Computed values

H transfer from adsorbed acac to the Mo(110) surface to form adsorbed CH3C(O)CC(CH3)O (acac: acetylacetonate) was studied in harmonic transition-state theory on optB88-vdW//rev-vdW-DF2 (remark: the same calculation in rev-vdW-DF2 missed its lab check on barriers), where its log10 of the forward rate constant in s⁻¹ (200 °C) equals 8.1, its log10 of the forward rate constant in s⁻¹ (300 °C) equals 9.0, its log10 of the forward rate constant in s⁻¹ (400 °C) equals 9.6 and its log10 of the backward rate constant in s⁻¹ (300 °C, per site at unit coverages) equals 3.3.
the elementary step CF3C(O)CC(CF3)O* + * → CC(CF3)O* + CF3CO* on Ru(0001) was studied in harmonic transition-state theory on r²SCAN+rVV10//rev-vdW-DF2 (remark: the same calculation in rev-vdW-DF2 missed its lab check on barriers), where its log10 of the forward rate constant in s⁻¹ (200 °C) equals 6.1, its log10 of the forward rate constant in s⁻¹ (300 °C) equals 7.3, its log10 of the forward rate constant in s⁻¹ (400 °C) equals 8.1 and its log10 of the backward rate constant in s⁻¹ (300 °C, per site at unit coverages) equals 4.9.
the CHC(O)CHC(C)O + O → CC(O)CHC(C)O + OH reaction with all species adsorbed on Rh(211) was studied in harmonic transition-state theory on optB88-vdW//rev-vdW-DF2 (remark: the same calculation in rev-vdW-DF2 missed its lab check on barriers), where its log10 of the forward rate constant in s⁻¹ (200 °C, per site at unit coverages) equals 0.2, its log10 of the forward rate constant in s⁻¹ (300 °C, per site at unit coverages) equals 2.4, its log10 of the forward rate constant in s⁻¹ (400 °C, per site at unit coverages) equals 3.9 and its log10 of the backward rate constant in s⁻¹ (300 °C, per site at unit coverages) equals -2.9.